HSE06 gives MgNi₆Ga (space group P4/mmm) (at the lattice parameters of MgPt₆Ga) a magnetic moment of 0.42 μ_B/atom. r2SCAN predicts that TiNb₃Co₇Al (space group R3m) has a magnetic moment of 0.76 μ_B/atom. WC gives NaLi₂CrO₄ (space group I-42m) (under 10 GPa) a magnetic moment of 0.12 μ_B/atom. PBEsol gives Mn₈FeCoZn₂ (space group I4/mmm) (remark: not the ground state; doubtful) a magnetic moment of 0.31 μ_B/atom.